Computed values

Q: What does HISS give for La6GeSe5 [C2/m, monoclinic]?
A: The theoretical band gap E_g is 0.00 eV.

Q: What does PBEsol give for Zn substituting for Al (12-fold site) in HfFe4Al8 [I4/mmm] (1 in 32)?
A: The electronic DOS in a window of about ±0.4 eV centered on the Fermi energy is 0.547 states/eV per atom, the near-E_F spin polarization is -17.28 %, the total magnetic moment per cell is 18.39 μB and the highest spin magnetic moment among all atomic sites is 1.323 μB.

Q: What does LDA give for an iron substitutional on chromium in CrHfN [P4/nmm, tetragonal] (1 in 8)?
A: The electronic DOS in a window of about ±0.4 eV centered on the Fermi energy is 0.584 states/eV per atom, the total magnetic moment per cell is 0.051 μB and the highest spin magnetic moment among all atomic sites is 0.023 μB.

Q: What does PBEsol give for S substituting for As (site 2 of 5) in InAl5As5Sb [Pm] (1 in 20)?
A: The ΔE_sub is 0.04 eV.

Q: What does OFR2 give for Pd3PtTe5Se3 [P1, triclinic] (remark: doubtful: it includes the strain energy of another functional's geometry)?
A: The ΔE_f is -0.37 eV per atom.

Q: What does r2SCAN give for Fe3Zr2Si(10-10) surface [P63/mmc, hexagonal] (4.3 Å film)?
A: The work function is 3.72 eV.

Task: estimate the PBEsol result for Al2Ga3N2P3 [Cm, monoclinic].
Answer: bulk modulus B_0 112 GPa

Q: What does WC give for Ag3RbSe2 [P-3m1, trigonal]?
A: The theoretical maximum bandgap in the neighbourhood of the Fermi energy is 1.757 eV and the theoretical HOMO-LUMO gap is 1.757 eV.

Q: What does TM give for Pu [Fddd, orthorhombic]?
A: The electronic DOS in a window of about ±0.2 eV centered on the Fermi energy is 2.071 states/eV per atom and the ⟨v_F⟩ is 2.479 10⁵ m/s.

Task: estimate the MACE-MPA-0 (machine-learned potential) result for Cu2SiSSe2 [Cmc21, orthorhombic].
Answer: volume per atom 20.1 A^3/atom

Task: estimate the r2SCAN result for CdS [Cm, monoclinic].
Answer: directionally averaged hole effective mass (harmonic mean) 0.370 m_e
When CdS (phase not stated) is measured, the hole mass is 0.8 m_e (weighted average).

Q: What does PBEsol give for Zn3Cu2Au4(001) surface [C2/m, monoclinic] (11.8 Å film)?
A: The work function is 4.69 eV.